DFT results

According to ωB97M-V/SMD//B3LYP-D4 with no outer waters, aqueous [Cu(NO3)3]²⁻ (distorted trigonal planar, singlet, ligand bound by 3 O; ligand, in any protonation state: nitrate) has a lowest Cu–O_ligand Wiberg bond index of 0.09 and a max WBI(Cu–O) to the ligand of 0.16.